Calculated properties

Q: What does transition-state theory on HSE06-D3(BJ)//r²SCAN+rVV10 (no better than guessing on published processes) give for the initial uptake of SiH3Cl with no inhibitor on Si(110), with one H on each top Si atom versus amorphous SiO2 with 4.1 OH per nm² (under 10 Pa of precursor) (remark: r2SCAN+rVV10 missed its lab check on sticking probabilities; first steps on ideal surfaces, not a film's selectivity; one patch of a glass that a learned potential made; the limits are for a further step that takes 1 s or no time; the slab has a lower form; this approach missed its lab check on selectivity)?
A: The lower limit of log10 of the uptake rate on H-terminated Si(110) over that on SiO2 (400 °C) is -8.9, the lower limit of log10 of the uptake rate on H-terminated Si(110) over that on SiO2 (500 °C) is -7.6, the lower limit of log10 of the uptake rate on H-terminated Si(110) over that on SiO2 (600 °C) is -6.7, the upper limit of log10 of the uptake rate on H-terminated Si(110) over that on SiO2 (400 °C) is -7.4, the upper limit of log10 of the uptake rate on H-terminated Si(110) over that on SiO2 (500 °C) is -6.4 and the upper limit of log10 of the uptake rate on H-terminated Si(110) over that on SiO2 (600 °C) is -5.6.